Computed values

[MACE-MPA-0+D3(BJ) (machine-learned potential)] W3MoS7Se (P3m1): mean atomic volume = 18 Å³/atom
[r2SCAN meta-GGA] NaCoBiO4 (P4_322, #95): net magnetization = 0.2 Bohr magnetons per atom